Simulation summary

r²SCAN predicts that an O atom (bonded to 3 Zn; 2.93 Å from the defect) at an O vacancy (charge 0; the missing O was bonded to 4 Zn; nearest metals Zn at 1.6 Å, Zn at 1.7 Å, Zn at 1.8 Å, Zn at 1.9 Å and Zn at 2.7 Å) in amorphous InGaZnO_x (In/Ga/Zn molar ratio 1/3/6) (remark: such values missed their lab check; a learned potential made the glass; the sign means little, as η is near 1) has a NQCC C_Q for ¹⁷O of 4.21 MHz and a quadrupolar asymmetry of 0.98.

ωB97M-V without VV10//ωB97X-D3(BJ) predicts that gaseous ReO2 (name: rhenium dioxide) has a dipole moment μ of 2.02 D.

r2SCAN+rVV10 predicts that Si(nPr)Cl3 adsorbed on β-Si3N4(0001) with 6.0 F and 6.0 NH per nm² (molecular adsorption, coverage 0.67 nm⁻²) has a substrate deformation energy E_def,sub of 0.01 eV, an adsorbate contribution to the deformation energy of 0.02 eV, an interaction energy between the distorted adsorbate and distorted surface of -0.55 eV and an E_c^nl contribution to E_ads of -0.37 eV.

HSE06 on r2SCAN geometries predicts that slip by 1/3[1-100] on (0001) in BeO in P63mc (in the glide set, under 2% compressive biaxial strain in the plane) (remark: not checked against measurements) has a γ_usf with in-plane atomic positions held fixed and relaxation along the plane normal of 2000 mJ/m² and a generalized stacking fault energy (GSFE) at the end of the slip path, relaxed only normal to the fault plane of 64.0 mJ/m².

ωB97M-V/C-PCM//B3LYP-D4 predicts that the reaction of the HF2⁻ anion with SiF3–OSiF3 (model compound for SiO2) that cleaves the Si–O linkage in water (explicit solvation by 3 further H2O, 1 mol dm⁻³ etchant, by an associative mechanism) (remark: this method missed its lab check; rough, as its top isn't a saddle; a lower path may exist) has a Gibbs free energy barrier at 25 °C (largest rise from the reactants or any preceding minimum) of 59.3 kJ/mol and a log10 k (Eyring, per bond, k in s⁻¹, 25 °C, 1 M etchant) of 2.4.

LAK predicts that an O vacancy in a stack of amorphous SiO2 between TaN(001) electrodes with 4.0 more O per nm² (3.9 Å from the electrode's outer plane at interface 1, in the amorphous SiO2, at a site bonded to 2 Si, 8.0×10¹³ per cm²) (remark: one site in one model; only its sign was checked against measurements) has a shift of the metal/oxide barrier for electrons (positive toward higher effective work function) of 0.03 eV.

r²SCAN gives an O atom (bonded to 2 Ga and 1 Zn; 3.89 Å from the defect) at an O vacancy holding one H (charge +1; as H on metal; the missing O was bonded to 2 Ga and 1 Zn; nearest metals Ga at 2.0 Å, Ga at 2.0 Å, Zn at 2.9 Å, Ga at 3.2 Å and Ga at 3.3 Å) in amorphous InGaZnO_x (In/Ga/Zn molar ratio 1/3/2) (remark: not checked against measurements; a learned potential made the glass; without the cell's charged background, about 0.2 eV higher per unit of positive charge; with the core hole its sign may differ) an O 1s XPS binding energy shift (initial-state approximation) referenced to the mean of all O sites in the defect-free film of -0.27 eV and an O 1s BE shift (initial state only, same atom, defective minus pristine) of 0.01 eV.

r2SCAN ΔSCF on r2SCAN+rVV10 geometries gives a P atom (bonded to 3 O and C) of intact adsorbed BuPO3H2 on dehydrated a-SiO2 (strained, exposed Si sites, 1.4 free OH nm⁻²) (adsorption density 0.69 nm⁻²) (remark: not checked against measurements; one small patch, and a learned potential made the glass; the surface is metastable, as it has a lower form; at best metastable, as a reacted form is lower) a core-level P 2p3/2 binding-energy shift (relative to P bonded to 3 O and C in gaseous BuPO3H2) of 1.36 eV, an initial-state part of the P 2p3/2 shift (relative to P bonded to 3 O and C in gaseous BuPO3H2) of 2.27 eV and a final-state (screening) part of the P 2p3/2 shift (relative to P bonded to 3 O and C in gaseous BuPO3H2) of -0.91 eV.

LAK on r2SCAN geometries predicts that a Zn atom (bonded to 4 O; 2.63 Å from the defect) at an O vacancy (charge 0; the missing O was bonded to 2 In and 2 Zn; nearest metals In at 1.7 Å, Zn at 2.3 Å, In at 2.5 Å, Zn at 2.6 Å and Zn at 3.1 Å) in amorphous In-Zn mixed oxide with a molar In-to-Zn ratio of 1:3 (remark: such values missed their lab check; a learned potential made the glass; it may ionize in a larger cell; includes a lasting rearrangement of the glass) has a ⁶⁷Zn quadrupolar coupling constant C_Q of -25.9 MHz.

HSE06 predicts that a Ba-on-Sn substitution in cassiterite (SnO2) has a max. stable charge state q of 2 e and a lowest stable charge state of -2 e.

RPBE on rescaled r2SCAN geometries predicts that the C-P pair (interstitial C and P on Cu's site) in Cu in Fm-3m (108-site supercell) (remark: not checked against measurements; only an order of magnitude, with no vibrational entropy) has a base-10 logarithm of the mass-action constant for pair formation at 100 °C (dilute solution, concentrations per host atom) of 5.3 and a base-10 logarithm of the mass-action constant for pair formation at 400 °C (dilute solution, concentrations per host atom) of 3.3.

r²SCAN predicts that an In atom (bonded to 4 O; 2.72 Å from the defect) at interstitial H (charge -1; as a hydroxyl; nearest metals In at 2.6 Å, Zn at 2.7 Å, In at 2.7 Å, Ga at 3.0 Å and Ga at 3.1 Å) in amorphous InGaZnO4 of low density (4.75 g/cm³) (remark: not checked against measurements; a learned potential made the glass; metals trap two of the electrons, and in HSE06 such forms are almost never as stable as charge +1; without the cell's charged background, about 0.2 eV higher per unit of positive charge; with the core hole its sign may differ) has an In 1s XPS binding energy shift (initial-state approximation) referenced to the mean of all In sites in the defect-free film of 0.39 eV and an In 1s BE shift (initial state only, same atom, defective minus pristine) of 0.16 eV.